First-principles data

## orthorhombic AlBN2 (space group Pmn21)
PBEsol on HSE06 bands + SOC results
mean mobility of electrons over crystal directions at 300 K: 173.6 cm² V⁻¹ s⁻¹
electron mobility μn (avg. in strained plane, T = 300 K): 177.2 cm² V⁻¹ s⁻¹
μe at 300 K (⊥ strained plane): 166.4 cm² V⁻¹ s⁻¹
directionally averaged hole mobility at 300 K: 54.67 cm² V⁻¹ s⁻¹
average hole mobility in the strained plane at 300 K: 25.00 cm² V⁻¹ s⁻¹
hole mobility perpendicular to the strained plane at 300 K: 114.0 cm² V⁻¹ s⁻¹

## MgSc2Ga (space group P4/mmm)
PBEsol results
basal-plane ρλ: 16.48 10⁻¹⁶ Ω m²
ρλ along the c-axis: 10.88 10⁻¹⁶ Ω m²
Hill-averaged Poisson ratio: 0.283
polycrystalline longitudinal elastic wave velocity vl: 5.419 km s⁻¹
aggregate shear-wave velocity VS: 2.981 km s⁻¹
Debye temperature ΘD from the average sound velocity: 365.4 K

## hexagonal Ba4CuAu3 (space group P-6m2)
r2SCAN results
average DOS within approximately ±0.4 eV of the Fermi level: 0.726 states/eV per atom
highest Γ-point phonon frequency of the simulation cell: 123.2 1/cm
E_mix (ref. BaCu and BaAu, both P63/mmc): -10.52 meV per atom

## trigonal SnGe7C4 (space group P3m1), under uniaxial strain of -0.5% in the [11-20] direction
PET-MAD-S 1.6 (machine-learned potential) results
lowest optical phonon frequency at Γ (imaginary shown as negative): 51.33 1/cm

## tetragonal Rb2MgGeTe4 (space group I-42m), +1.6% equibiaxial strain in (100), other strain components zero
PBEsol results
remark: without LO-TO splitting
highest optical phonon frequency at Γ: 254 1/cm

## ScRhPdCd (space group F-43m)
r²SCAN+rVV10 results
heat of formation: -0.73 eV per atom

## rocksalt InN (space group Fm-3m), under uniaxial strain of +3% in the [110] direction
SevenNet-l3i5 (machine-learned potential) results
lowest optical phonon frequency at Γ (imaginary shown as negative): 203.9 1/cm

## orthorhombic Sc2In3N5 (space group Imm2)
PBEsol results
remark: doubtful
average electronic part of the relative permittivity: 7.339
static refractive index n(0) averaged over directions: 2.709

## tetragonal Li2CdSnTe4 (space group I-4)
rVV10 results
heat of formation: -0.54 eV per atom

## orthorhombic Li2TaNbO6 (space group Amm2), biaxially strained by +1% in the (001) plane
PBEsol results
lowest optical phonon frequency at Γ (imaginary shown as negative): 71.61 1/cm
lattice thermal conductivity (κxx + κyy + κzz)/3 at 300 K: 4.449 W/(m K)
mean phonon thermal conductivity κph at 300 K, excluding phonon-isotope scattering: 4.487 W/(m K)

## K2Mg2PBi (space group P4mm)
r2SCAN results
heat of formation: -0.67 eV per atom

## rhombohedral BaSr2H3O3Br3 (space group R3)
r2SCAN results
heat of formation: -2.24 eV per atom

## tetragonal KNa4CuO2Se (space group P4/mmm)
PBEsol results
me*: 0.56 mₑ

## monoclinic MgGa2Se2Te2 (space group C2)
r²SCAN+D3(BJ) results
lowest optical phonon frequency at Γ (imaginary shown as negative): 62.16 1/cm
average electronic part of the relative permittivity: 6.859
static refractive index n(0) averaged over directions: 2.619

## tetragonal HfPd6Zn (space group P4/mmm)
WC results
average DOS within approximately ±0.2 eV of the Fermi level: 0.816 states/eV per atom

## CrN (space group P63mc)
BLYP results
average DOS within approximately ±0.4 eV of the Fermi level: 0.621 states/eV per atom

## Ru2B (space group Pnnm)
r²SCAN+SOC results
average DOS within approximately ±0.4 eV of the Fermi level: 0.866 states/eV per atom

## hexagonal Ca4N2ClI (space group P-6m2), uniaxial [11-20] strain of -3%, laterally clamped
GW (G0W0 from r²SCAN) results
theoretical minimum direct band gap: 3.883 eV

## trigonal Pb2Sn2ZnTe5 (space group P3m1)
HSE06 results
theoretical minimum direct band gap: 1.002 eV
hole conductivity effective mass (directional harmonic mean): 1.288 mₑ

## rhombohedral MoRu4Co (space group R3), biaxially strained by -0.8% in the (0001) plane
PBEsol results
volume per atom: 13.0 Å³ per atom

## Ag2HgSnS4 (space group I-42m)
r2SCAN results
remark: doubtful: two programs disagree under PBEsol
lattice thermal conductivity (κxx + κyy + κzz)/3 at 300 K: 0.558 W/(m K)
phonon thermal conductivity κph in the plane normal to c at 300 K: 0.594 W/(m K)
c-axis lattice thermal conductivity at 300 K: 0.484 W/(m K)
mean phonon thermal conductivity κph at 300 K, excluding phonon-isotope scattering: 0.559 W/(m K)

## Tl2Li3I5 (space group C2/m)
PBEsol results
hole conductivity effective mass (directional harmonic mean): 0.589 mₑ
Voigt–Reuss–Hill shear modulus: 7.16 GPa
Young's modulus E in the Hill approximation: 18.85 GPa
highest Γ-point phonon frequency of the simulation cell: 315.8 1/cm
Hill-averaged Poisson ratio: 0.315
polycrystalline longitudinal elastic wave velocity vl: 2.210 km s⁻¹

## monoclinic SrNbP2O8 (space group C2/m)
r2SCAN results
heat of formation: -2.75 eV per atom

## tetragonal ZrTi2N3 (space group P4/mmm)
r²SCAN+rVV10 results
volume per atom: 10.4 Å³ per atom